Ag (space group Fm-3m), Cr on Ag's site at the 1/2⟨110⟩ edge dislocation, Burgers vector 1/2⟨110⟩, line along ⟨112⟩, glide plane (111), one defect per 9.9 Å of line by PBEsol -> d_NN(Cr) at the dislocation core 2.77 Å, Loewdin partial charge of the chromium atom at the dislocation core 0.23 e, Hirshfeld-projected atomic moment of chromium at the dislocation core 3.68 μB, distance r from the core center, most stable site 6.4 Å, excess Voronoi cell volume at its preferred segregation site in the solute-free core -2.1 %